Br6 Cd2 Sr1 (0001) (R$\bar{3}$, rhombohedral), against: CdTe by r2SCAN+rVV10 => E$_{vac}$ − E$_{VBM}$ (semilocal DFT) 7.59 eV, semilocal electron affinity χ = E$_{vac}$ − E$_C$ 4.02 eV
cesium lithium tungstate (I$\bar{4}$, tetragonal), start: r²SCAN by G₀W₀@r2SCAN => smallest direct quasiparticle gap from G0W0 on top of r2SCAN 7.40 eV, ΔE$_g$ (direct minus fundamental, G0W0 from r²SCAN) 0.00 eV
schiavinatoite (NbBO$_4$) by hybrid DFT (HSE06) => calculated smallest direct band-gap energy E$_g$,dir 4.32 eV
SrS3 (P-421m) by DFT (r2SCAN) => calculated bandgap 1.9 eV